Bi2 Hg1 Na2 Pt1 (I-42d), no spin by r²SCAN => computed band gap 0.0 eV
barium manganate(V) (Ba3Mn2O8) (R-3m) by HSE06 => computed band gap 3.5 eV